GeSi6 (I41/amd, tetragonal), Ga_Si (site 1 of 3), 8.33% Ga-doped by HSE06 -> calculated max. energy gap near E_F 0.256 eV, calculated energy separation between the highest filled and lowest empty states 0.000 eV